| compound | symmetry | system | method | adsorption energy of CO by HSE06 [eV] |
|---|---|---|---|---|
| PdF2 | P21/c | (100) surface, slab: large | the study of adsorption in HSE06 (starting from r2SCAN's structures) | -0.11 |
| LT-magnesium nickel hydride | - | (111) surface, slab: large | the study of adsorption in HSE06 (starting from r2SCAN's structures) | -0.35 |